Formula; Space group; System; Method; Result
SrLa2(110) slab; I4/mmm; 10.6 Å slab; DFT-HSE06; density of states within about 0.2 eV of the Fermi level 1.098 states/eV per atom
AgCu4; I4/mmm; -; GAM; density of states within about 0.2 eV of the Fermi level 0.290 states/eV per atom
Ba4Mg3(101) slab; I4/mmm; 4.2 Å slab; DFT-PBEsol; density of states within about 0.2 eV of the Fermi level 1.742 states/eV per atom
CeTeCl; -; film with its surfaces parallel to the (001) planes, ≈8 Å thick, Te → S substitution at the outermost Te sites; DFT-r2SCAN; "density of states within about 0.2 eV of the Fermi level 1.817 states/eV per atom; spin polarisation near the Fermi level 100 %; largest spin moment on one atom 1.019 μB"
CaY2Ru(110) slab; P4/mmm; 7.2 Å slab; rev-vdW-DF2; density of states within about 0.2 eV of the Fermi level 1.156 states/eV per atom
MgTi2C(11-20) slab; R3m; 9.2 Å slab; v2-sregTM; density of states within about 0.2 eV of the Fermi level 0.803 states/eV per atom
Sc4SnC2Se; P-6m2; -; DFT (LDA); density of states within about 0.2 eV of the Fermi level 0.261 states/eV per atom
Cu2SnS3; Imm2; (010) surface, 22.8 Å film; DFT (LDA); density of states within about 0.2 eV of the Fermi level 0.051 states/eV per atom
La3Ta2N6; -; (101) film, about 12 Å thick; DFT-HSE06; density of states within about 0.2 eV of the Fermi level 0.118 states/eV per atom
ScIrCoIn(110) slab; F-43m; 8.9 Å slab; DFT-r2SCAN; density of states within about 0.2 eV of the Fermi level 0.720 states/eV per atom
Sr3Al2SnGe; Imm2; -; DFT-r2SCAN; density of states within about 0.2 eV of the Fermi level 0.261 states/eV per atom
ZnInF6(11-20) slab; R-3; 7.9 Å slab; DFT-HSE06; density of states within about 0.2 eV of the Fermi level 0.472 states/eV per atom
ordered Hf2.5Ti0.5Rh2; P4/mmm; -; HSEsol; density of states within about 0.2 eV of the Fermi level 0.604 states/eV per atom
Ti2NAs(11-20) slab; R3m; 9.4 Å slab; DFT-r2SCAN; density of states within about 0.2 eV of the Fermi level 0.435 states/eV per atom
Ni4ZnAl(100) slab; C2/m; 3.8 Å slab; DFT-r2SCAN; density of states within about 0.2 eV of the Fermi level 0.948 states/eV per atom
Lu5Ir2(001) slab; C2/c; 7.0 Å slab; DFT-PBEsol; density of states within about 0.2 eV of the Fermi level 0.854 states/eV per atom
YNiCuZn; R3m; -; DFT (LDA); "density of states within about 0.2 eV of the Fermi level 0.573 states/eV per atom; mean Fermi velocity 5.149 10⁵ m/s"
TiRu6Si5; Cmmm; (010) surface, 18.7 Å film; DFT-r2SCAN; density of states within about 0.2 eV of the Fermi level 0.261 states/eV per atom
Pd3AuSn6; R-3m; -; DFT-HSE06; density of states within about 0.2 eV of the Fermi level 0.292 states/eV per atom
Pd7Cu4In(001) slab; P-1; 13.2 Å slab; DFT-HSE06; density of states within about 0.2 eV of the Fermi level 0.228 states/eV per atom
HfNbTi2O8; Cmmm; (100) surface, 9.9 Å film; HISS; "density of states within about 0.2 eV of the Fermi level 0.083 states/eV per atom; spin polarisation near the Fermi level 100 %; largest spin moment on one atom 0.763 μB"
BaPdP; P-6m2; -; DFT-HSE06; "density of states within about 0.2 eV of the Fermi level 0.291 states/eV per atom; mean Fermi velocity 8.126 10⁵ m/s"
CoCu2; Fm-3m; (111) surface, 12.5 Å film; DFT-PBEsol; "density of states within about 0.2 eV of the Fermi level 1.630 states/eV per atom; spin polarisation near the Fermi level -79.13 %; largest spin moment on one atom 1.543 μB"
Ti4C2GeSn; P-6m2; (11-20) surface, 4.7 Å film; vdW-DF; density of states within about 0.2 eV of the Fermi level 0.564 states/eV per atom
NbAu4(0001) slab; R-3m; 11.9 Å slab; DFT-r2SCAN; density of states within about 0.2 eV of the Fermi level 0.469 states/eV per atom
HfPdSi2(010) slab; Pmc21; 7.0 Å slab; DFT (LDA); density of states within about 0.2 eV of the Fermi level 0.681 states/eV per atom
Eu2PBr; R-3m; (11-20) surface, 6.3 Å film; DFT-r2SCAN; "density of states within about 0.2 eV of the Fermi level 1.330 states/eV per atom; spin polarisation near the Fermi level 100 %; largest spin moment on one atom 6.604 μB"
ZrPdIn2(001) slab; Cmcm; 10.4 Å slab; r2SCAN+rVV10; density of states within about 0.2 eV of the Fermi level 0.586 states/eV per atom
BaRhCu2; R3m; -; DFT-r2SCAN; "density of states within about 0.2 eV of the Fermi level 0.464 states/eV per atom; mean Fermi velocity 5.495 10⁵ m/s"
Sr3Al2Sn2(100) slab; Immm; 11.1 Å slab; r2SCAN+SOC; density of states within about 0.2 eV of the Fermi level 0.708 states/eV per atom
Sc4NiCu3(110) slab; P4/mmm; 6.7 Å slab; DFT-r2SCAN; density of states within about 0.2 eV of the Fermi level 0.832 states/eV per atom
BaNbRhAs2; I-4m2; -; DFT-HSE06; density of states within about 0.2 eV of the Fermi level 0.387 states/eV per atom